Computed values

Compound	Space group	Case	Theory	Result
Hf₂ZrN	C2/c, no. 15	(3 1 0) face	DFT-r2SCAN	surface energy 1.99 J/m²
Hf4TaOs5	P4/mmm	-	DFT-r2SCAN	formation energy -0.68 eV per atom